Task: estimate the LAK on r²SCAN geometries result for an In atom (bonded to 6 O and 1 H; to 6 O without the defect; 1.93 Å from the defect) at interstitial H (charge -1; as H on metal; nearest metals In at 1.8 Å, In at 1.9 Å, In at 2.9 Å, In at 3.2 Å and In at 3.3 Å) in amorphous InGaO_x (In/Ga = 3/1) (remark: such values missed their lab check, which had only other elements; a learned potential made the glass; usually not the lowest form at this charge).
Answer: QCC C_Q for In-115 64 MHz

Task: estimate the LAK on r²SCAN geometries result for an In atom (bonded to 5 O; to 6 O without the defect; 2.18 Å from the defect) at an O vacancy with one H 2.8 Å away (charge -1; as H on metal; the missing O was bonded to 2 In and 2 Ga; the metals nearest to the vacant site are In at 1.8 Å, Ga at 1.9 Å, In at 2.2 Å, Ga at 2.5 Å and Ga at 3.6 Å) in amorphous In-Ga oxide (In:Ga = 2:1) (remark: such values missed their lab check, which had only other elements; a learned potential made the glass; metals trap two of the electrons, and in HSE06 such forms are almost never as stable as charge +1; includes a lasting rearrangement of the glass; the sign means little, as η is near 1).
Answer: QCC C_Q for In-115 -178 MHz